[r2SCAN] Mn₆Te₅S [R3, rhombohedral], +1.6% [11-20] uniaxial strain, lateral dimensions fixed: net magnetic moment μ = 0.0 μB per atom
[mTASK] MnOsSi2 [P21], at 6 GPa: net magnetic moment μ = 0.8 μB per atom
[LDA] Tl₂VI₅Br [I4mm, tetragonal], cell parameters taken from Cs₂VI₅Br: net magnetic moment μ = 0.1 μB per atom
[PBEsol+SOC] D03-ordered Fe₃Al, ε_biax = +2% in the (111) plane: net magnetic moment μ = 1.5 μB per atom [experiment: unstrained Fe3Al (Fm-3m): saturation moment per atom = 1.3 μB]
[LDA] AuCuFe₂O₄ [P-6m2, hexagonal], ε_biax = -2.4% in the (0001) plane: net magnetic moment μ = 0.3 μB per atom
[r2SCAN] Cu₃Co₄Ru [Cm, monoclinic]: net magnetic moment μ = 1.0 μB per atom
[AM05] W₂Ir₃Co₃ [Pm, monoclinic]: net magnetic moment μ = 0.0 μB per atom
[LDA] LaMnNP [P4/nmm, tetragonal], FM spin arrangement: net magnetic moment μ = 0.3 μB per atom
[PBEsol] PtNi₆Au [P4/mmm, tetragonal], (001) plane strained biaxially by -2.25%, remaining dimensions unchanged: net magnetic moment μ = 0.5 μB per atom
[r2SCAN] Sr₃Fe₂O₄F₂ [I4/mmm, tetragonal]: net magnetic moment μ = 0.7 μB per atom
[MS-PBEl] Pr₂Zr₂O₅S₂ [I4/mmm, tetragonal], ε_biax = +3% in the (001) plane: net magnetic moment μ = 0.4 μB per atom
[r2SCAN] MnBAsO [Pmc2₁, orthorhombic], pressurized to 3 GPa: net magnetic moment μ = 0.0 μB per atom